Computed values

r2SCAN ΔSCF on r2SCAN+rVV10 geometries gives an N atom (in a molecule with no bond to the surface; bonded to H, C and N; donating an H bond to O) of intact adsorbed 1,2,4-triazole on amorphous SiO2 bearing 4.1 silicon-bound CH3 groups per square nanometer (coverage 0.69 per nm²) (remark: not checked against measurements; one small patch, and a learned potential made the glass) a core-level N 1s binding-energy shift (relative to N bonded to H, C and N in gaseous triazole) of -1.89 eV, an initial-state part of the N 1s shift (relative to N bonded to H, C and N in gaseous triazole) of -0.67 eV and a final-state (screening) part of the N 1s shift (relative to N bonded to H, C and N in gaseous triazole) of -1.22 eV.

r2SCAN ΔSCF gives a Sb-for-N substitution (SbN) in β-Si3N4 (charge +2, on the N site with 3 Si at 1.73 Å, atom: N with 3 Si at 1.86 Å and 1 Sb at 2.33 Å, 2.3 Å from the defect) (remark: such values missed their lab check) a N 1s core-level shift relative to the same site in the perfect crystal of 2.27 eV, a N 1s binding energy minus its site-averaged value in the defect-free lattice of 1.96 eV, an initial-state contribution to the N 1s core-level shift relative to the same site in the perfect crystal of 2.99 eV and a core-hole screening component of the nitrogen 1s XPS chemical shift vs. the same crystallographic site in the defect-free crystal of -0.72 eV.

HSE06 ΔSCF on r2SCAN+rVV10 geometries gives an N atom (bonded to 3 Si, and to Hf of the surface) of intact adsorbed trisilylamine on hydroxylated monoclinic HfO2(-111), with 2.3 terminal OH and 2.3 bridging OH per nm² (coverage 0.76 per nm²) (remark: not checked against measurements) a N 1s binding energy shift relative to N bonded to 3 Si in gas-phase SiH3(NSi2H6) of -1.47 eV.

r2SCAN ΔSCF predicts that a F-for-O substitution complexed with a N-for-O substitution (FO–NO) in sapphire (Al2O3) (charge 0, atom: N with 4 Al at 1.83 to 1.88 Å, part of the defect) (remark: such values missed their lab check) has a N 1s BE shift referenced to the nitrogen-on-oxygen defect with charge -1 of 0.79 eV, an initial-state term of ΔEB(N 1s) (reference: N on the O site, defect charge -1) of 0.82 eV and a final-state component of the N 1s CLS (vs. N_O with q = -1) of -0.03 eV.